Computed values

bromide of Millon's base (Hg2NBr)
functional: r²SCAN+D4
density: 7.79 g/cm³
energy above competing phases: 474 meV/atom

Ra2LaBiO6 (C2/m, monoclinic)
functional: r²SCAN
density: 8.45 g/cm³
energy above competing phases: -100 meV/atom
cohesive energy: 5.15 eV/atom